Computed values

When an In atom (neighbours O at 2.07, 2.09, 2.13, 2.14 and 2.24 Å; nearest metal In at 3.01 Å; 5.65 Å from the defect) at an O vacancy (charge +1; the missing O was bonded to 3 In; nearest metals In at 1.9 Å, In at 2.0 Å, In at 2.6 Å, Ga at 2.9 Å and In at 3.1 Å) in amorphous InGaZnO$_{4}$ with a low mass density of 5.53 g cm⁻³ is calculated with r²SCAN (remark: not checked against measurements; a learned potential made the glass; this method's Ga and In couplings were 30 to 70% too small in two measured radicals; the isotropic part lacks core polarization; this form is never the stable one in HSE06), the isotropic hyperfine constant A$_{iso}$ of ¹¹⁵In is 26.3 MHz, the A$_{min}$(¹¹⁵In) (hyperfine principal value of smallest magnitude) is 25.0 MHz, the intermediate-magnitude principal value of the ¹¹⁵In hyperfine tensor is 25.5 MHz and the ¹¹⁵In hyperfine coupling tensor principal component (largest in magnitude) is 28.3 MHz.